Simulation summary

compound; space group; theory; result
Sr2InWO6; P21/c, #14; r²SCAN+U; calculated band gap 1.5 eV
CsYTe4; P4/nbm, #125; r²SCAN+rVV10; "shear modulus 18 GPa; Young's modulus 46 GPa"
Rb2Ge5S11; P1, #1; r²SCAN+rVV10; net magnetic moment 0.0 μB/atom
perovskite RbMnF3; -; r²SCAN+rVV10; formation energy -3.0 eV/atom